- cubic CsSnBr3 (Pm-3m): DFT-LDA V/N 36.1 Å³/atom